First-principles data

(10$\bar{1}$0)-oriented intermetallic PtCd$_2$In surface (space group P6$_3$/mmc) by RPBE → surface energy γ 0.57 J/m²
calcium lanthanum aluminum oxide (CaLaAl$_3$O$_7$) (space group P2$_1$), (10$\bar{2}$) face by r²SCAN → surface energy γ 1.29 J/m²
(102)-oriented Cd$_4$TeSe$_3$ surface (space group I$\bar{4}$2m) by r²SCAN → surface energy γ 0.33 J/m²
zirconium phosphide (Zr$_3$P) (space group P4$_2$/n), (110) face by r²SCAN → surface energy γ 1.82 J/m²
(102)-oriented intermetallic SrMg$_4$Ag surface (space group Pmma) by r²SCAN → surface energy γ 0.71 J/m²
magnesium mercury telluride (MgHg$_4$Te$_5$) (space group Cmc2$_1$), (310) face by r2SCAN+rVV10 → surface energy γ 0.25 J/m²
CeB4 (space group P4/mbm), (211) surface by r2SCAN+rVV10 → surface energy γ 2.38 J/m²
Sc5MgGa3 (space group P63/mcm), (10-11) surface by r²SCAN → surface energy γ 1.31 J/m²